Simulation summary

ωB97M-V/SMD//B3LYP-D4 with 12 explicit outer waters predicts that [ZrCl2(OH)2(H2O)2](aq) (octahedral, spin multiplicity 1) has a net IAO charge on the outer-sphere waters of 0.24 e.

rev-vdW-DF2 predicts that the surface reaction HCO* → CO* + H* on the Si-terminated IrSi(011) surface (axes b < a < c) has a r(C···H) of the scissile bond in the transition structure of 1.30 Å, an imaginary frequency of the transition state (magnitude, rigid slab) of 91 cm-1, a Bader charge on the adsorbate in the transition state (net) of -0.24 e and a ZPE correction to the forward barrier of -0.13 eV.

optB88-vdW//r2SCAN+rVV10 predicts that the reaction [C2H3O2]* + Hf(MeCp)2Me2 → Me* + [C2H3O2]Hf(MeCp)2Me (Hf(MeCp)2Me2 = dimethylbis(methylcyclopentadienyl)hafnium) at a full inhibitor layer of acetic acid (bound by AcOH + NH2* → C2H3O2* + NH3; 4.3 per nm²) on amorphous Si3N4 with 4.3 NH2 and 4.3 NH per nm² (1.16 nm² cell) (remark: not checked against measurements; an unconfirmed saddle; its edge-sharing tetrahedra may be unusually reactive; one patch of a glass that a learned potential made; the slab has a lower form) has an energy of the transition state with respect to the separated reactants of 1.33 eV and an activation barrier relative to the adsorbed state of 2.54 eV.

ωB97X-D3(BJ) predicts that gaseous P4⁺ (doublet, cation of: tetraphosphorus) has a shortest P–P bond length of 2.134 Å and a maximum phosphorus-phosphorus bond distance of 2.344 Å.

r2SCAN+rVV10 gives lone rhodium atom on a free-standing one-layer GaSe membrane with one missing Se atom in the top face (adsorbed state for incidence from below) a Bader charge on the Rh atom of -0.07 e, a Hirshfeld moment on Rh of 0.69 Bohr magnetons, a N↑ − N↓ of 1 Bohr magnetons, a minimum Rh–Ga distance of 2.23 Å and a minimum Rh–Se distance of 2.40 Å.

PBEsol on rescaled r2SCAN geometries gives an added oxygen atom in amorphous Ru70Ta30 (mean over cells, most stable site half filled in equilibrium with ideal triplet O2 gas) (remark: not checked against measurements; a most stable site has a host atom moved to another place, and a lower one may have been missed; a learned potential made the glass) a gas pressure at 25 °C as log₁₀(p/bar) of -82.8, a gas pressure at 100 °C as log₁₀(p/bar) of -64.3 and a gas pressure at 400 °C as log₁₀(p/bar) of -31.6.

HSE06 ΔSCF on r2SCAN geometries predicts that a Zn atom (neighbours O at 1.95, 2.00 and 2.06 Å; H at 1.60 Å; nearest metal Zn at 2.71 Å; 1.6 Å from the defect) at an O vacancy holding one H (charge -1; as H on metal; the missing O was bonded to 1 In and 3 Zn; nearest metals In at 1.9 Å, Zn at 1.9 Å, Zn at 2.3 Å, Zn at 2.4 Å and Zn at 3.6 Å) in a-In-Zn-O (cation ratio In:Zn = 1:2) (remark: not checked against measurements; a learned potential made the glass; it may ionize in a larger cell; metals trap two of the electrons, and in HSE06 such forms are almost never as stable as charge +1; without the cell's charged background, about 0.2 eV higher per unit of positive charge) has a core-electron binding energy shift ΔCEBE of Zn 2p from the Zn mean in the defect-free film of 0.20 eV.

optB88-vdW//r2SCAN+rVV10 gives the reaction O-H* + RuO4 → O-RuO3(OH)* on a-Si2N2O (NH2: 1.7 nm⁻², OH: 3.4 nm⁻², NH: 3.4 nm⁻²) (A = 1.18 nm² per cell) (remark: r2SCAN+rVV10 missed its lab check on barriers; an electron probably moves on adsorption; its edge-sharing tetrahedra may be unusually reactive; one patch of a glass that a learned potential made; the slab has a lower form) an activation barrier relative to the adsorbed state of 1.03 eV.

r2SCAN+rVV10 gives a surface O atom (bonded to H and Si, and to Zr of the adsorbate; level with the adsorbate-free surface's top heavy atom) beside the adsorbed product of the step Zr-O-H* + HfCl4 → Zr-O-HfCl3* + HCl (earlier: ZrCl4 binds at O-H and loses Cl as HCl, then H2O replaces the grafted group's Cl with OH, releasing HCl (three times)) on α-cristobalite SiO2(101) with 4.9 single silanols per nm² (coverage 0.61 per nm²) (remark: the product may have lower forms) an O–H bond length of 0.98 Å, an O–Si bond length of 1.68 Å and a substrate–adsorbate bond distance d(O–Zr) of 2.30 Å.

ωB97M-V//ωB97X-D3(BJ) predicts that the gas-phase fragmentation Co(NO)⁺ → NO⁺ + Co (remark: not checked against measurements; the double hybrid and the other functionals disagree; spin-contaminated) has an E_diss at 0 K of 3.50 eV.

hybrid DFT (HSE06) gives interstitial H in amorphous In-Zn oxide (In:Zn = 1:1) (162-atom sample no. 6, Fermi level at the conduction band minimum, against ½H2) (remark: a learned potential made the glass; not checked against measurements) a formation energy of the energetically most favourable site, charge +1 of -1.21 eV and a formation energy of the charge -1 defect at its most stable site, with only hydrides counted in the -1 state of 0.55 eV.

r2SCAN+rVV10 gives a surface Cu atom (bonded to 9 Cu, and to N of the adsorbate; 0.1 Å above the adsorbate-free surface's top heavy atom) beside intact adsorbed NH3 on bare Cu(111) (coverage 1.14 per nm²) a minimum bond distance r_min(Cu–Cu) of 2.55 Å, a Cu-Cu bond length (max) of 2.59 Å and a substrate–adsorbate bond distance d(Cu–N) of 2.08 Å.